rutile TiO2, Mn atom occupying a Ti lattice site, charge 0, spin 3/2, about D2h symmetry by DD-PBE0 on HSE06 geometries => net spin on all the Mn atoms 2.83 electrons, net spin on all the O atoms 0.11 electrons, net spin on all the Ti atoms 0.06 electrons